Simulation summary

monoclinic dimagnesium tricarbide (C2/m), point defect P_C (5-fold site), 1 of 24 replaced | DFT (PBEsol) (remark: doubtful: the cell isn't fully relaxed) | energy of substitution: 0.93 eV
Ti5Ge (C2/m), Sc substituting for Ti (site 1 of 3), 1 in 30 | DFT (r2SCAN) | energy of substitution: 0.17 eV
wadsleyite (dimagnesium silicate), point defect Ga_Si, 1 of 4 replaced | r²SCAN-L (remark: doubtful: it includes the strain energy of another functional's geometry) | energy of substitution: 4.72 eV
zinc blende cadmium(II) telluride (F-43m), point defect Sr_Cd, 1 of 16 replaced | DFT (PBEsol) | energy of substitution: -1.67 eV
BeHgZn2Te4 (I-4), Cd substituting for Zn (site 2 of 2), 1 in 10 | DFT (r2SCAN) | energy of substitution: -0.02 eV
trigonal Pt3S2Se2Te2 (P3m1), point defect As_S (site 2 of 2), 1 of 8 replaced | r²SCAN+SOC (remark: doubtful: it includes the strain energy of another functional's geometry) | energy of substitution: -0.08 eV
monoclinic Sc3In2Te6 (C2/m), point defect Cd_In, 1 of 6 replaced | DFT (r2SCAN) | energy of substitution: 0.08 eV
orthorhombic InGaAs2 (Pmm2), point defect Bi_As (next to 3 Ga and 1 In), 1 of 12 replaced | DFT (r2SCAN) | energy of substitution: 1.04 eV
TaRh2Zn (I4/mmm), Cu substituting for Rh, 1 in 16 | SevenNet-0 (machine-learned potential) | energy of substitution: 1.10 eV
delta-Al3Ni2, point defect Zn_Ni, 1 of 12 replaced | DFT (r2SCAN) | energy of substitution: 1.34 eV
monoclinic Ga6NP2As3 (Pm), point defect Al_Ga (site 6 of 6), 1 of 12 replaced | DFT (r2SCAN) | energy of substitution: -0.36 eV
ScFeSi (P4/nmm), Co substituting for Fe, 1 in 8 | DFT (r2SCAN) | energy of substitution: -0.74 eV